First-principles data

ordered Sn0.5Ge0.5 (space group Imm2), +1.12% shear strain between [010] and [100]; GFN1-xTB (tight binding); elastic strain energy 0.229 meV/atom; shearing stress (τ) 0.234 GPa
CGe2Si5 (space group I-42m); PET-MAD-S 1.6 (machine-learned potential); mean atomic volume 18 A^3/atom
CaPdAl6 (space group P4/mmm), -2.4% biaxial strain in the (001) plane; vdW-DF-cx; mean atomic volume 19 A^3/atom
PbTi2SnO6 (space group R3m); r2SCAN; hole effective mass m_h* harmonically averaged over directions 0.697 m_0
Cu3Mg2S4Te (space group R3m), +3% uniaxial strain along [0001]; r2SCAN-L; density of states within about 0.2 eV of the Fermi energy 0.661 states/eV per atom
AlC2Ta2Ti (space group P6_3/mmc), on the lattice of TiMo2AlC2; HSE06; density of states within about 0.4 eV of the Fermi energy 0.211 states/eV per atom
BaGeSb (space group P-6m2), on the lattice of BaGeAs; WC; computed band gap 0.0 eV
CdNa2STe (space group P3m1); SOGGA; static dielectric constant κ 11
Pt5W (space group P-62m); PBEsol (remark: without LO-TO splitting); maximum zone-center phonon frequency (no LO-TO splitting) 189 cm-1
ilmenite sodium niobate, -2% biaxial strain in the (0001) plane; SevenNet-l3i5 (machine-learned potential); elastic strain energy 8.628 meV/atom; half-trace of the in-plane stress tensor (compression negative) -5.184 GPa
AgCdFSe (space group P4/nmm); r2SCAN; density ρ 7.476 g/cm^3; ⟨d_NN⟩ 2.570 angstrom; unit cell dimension a 3.902 angstrom; length of lattice vector c 9.286 angstrom; average Cd-site bond length (4 nearest neighbors) 2.361 angstrom
zirconium disulfide (ZrS2) (space group R-3m), +0.5% biaxial strain in the (0001) plane; GW (G0W0@r2SCAN); computed smallest direct gap 2.534 eV